First-principles data

## Si2Zr (No. 63)
r2SCAN results
bulk modulus: 133 GPa